4H-BaMnO3 (space group P6_3/mmc) was studied in HSE06, where its calculated smallest direct gap equals 3.48 eV, its calculated band-gap energy (incl. SOC) equals 3.48 eV, its mass density equals 6.34 g/cm3 and its energy above the lowest-energy combination of other phases equals 23 meV atom⁻¹. Measurements on BaMnO3 (β, hexagonal, P63/mmc) find a density of 6.07 g/cm³ (pycnometry).

rhombohedral Mg3Al2Se6 (space group R-3m) was studied in r2SCAN+rVV10, where its net spin moment equals 0.0 μB/atom.

Hf3C2Sb (space group P63/mmc) was studied in r2SCAN, where its net spin moment equals 0.0 μB/atom.

Within PBEsol+DMFT at 600 K with U = 5.9 eV and a fixed double counting, hexagonal TiFeAs (space group P-62m) (u: 5.9, double counting: fixed, bands: pbesol, kelvin: 600) is found to have a magnetic-ion character at the poorer band edge in DMFT, set to 0 if gapless or if a wide band determines the gap of 0.00 %.

rhombohedral InGeTe3 (space group R-3) was studied in r2SCAN+rVV10, where its bulk modulus equals 27 GPa.

Within r2SCAN, cubic CuMn2S4 (space group Fd-3m) is found to have a V/N of 17 Å³ per atom.

Within HSE06, orthorhombic Rb2LiCl3 (space group Cmcm) is found to have a calculated smallest direct gap of 6.58 eV.

Within r2SCAN+rVV10, SrPb3S4 (space group R-3m) is found to have a net spin moment of 0.0 μB/atom.

monoclinic C6H8O2N3Cl (space group P2_1/c) was studied in G0W0 from r2SCAN, where its minimum vertical band gap from one-shot GW with spin-orbit coupling equals 6.07 eV and its calculated minimum direct gap minus fundamental gap from G0W0 with spin-orbit coupling equals 0.00 eV.

Within r2SCAN, Hf4CN3 (space group P63/mmc) is found to have a V/N of 12 Å³ per atom.

Na6Ag7 (space group R-3m) was studied in r2SCAN, where its orientationally averaged coefficient of linear thermal expansion αL at room temperature from fully quasiharmonic r²SCAN calculations equals 33.6 ppm/K, its fraction of the positive contribution to thermal expansion canceled by modes with negative Grüneisen parameters at room temperature (r2SCAN) equals 0.00 %, its r²SCAN coefficient of thermal expansion along the direction of lowest expansion at room temperature equals 22.4 ppm/K and its maximum directional CTE α_max (r2SCAN, 300 K) equals 38.4 ppm/K.

Within HSE06, triclinic Li2Mo3S4 (space group P1) is found to have a calculated Eg of 2.1 eV.

Within r2SCAN, Ca5Se4S (space group Immm) is found to have a bulk modulus of 54 GPa.

Within HSE06+D3, trigonal ZrP2O6F2 (space group P-3m1) is found to have a ΔHf of -2.9 eV/atom.

Within r2SCAN, tetragonal FeAl (space group P4/mmm) (remark: not an altermagnet) is found to have a current spin polarization along the optimal direction of 0.00 %, a max. AM spin splitting of 0.00 eV and an average altermagnetic spin splitting of 0.000 eV.

Within r2SCAN+U+rVV10, farringtonite-type Co3(PO4)2 (space group P2_1/c) is found to have a calculated smallest direct gap of 3.57 eV.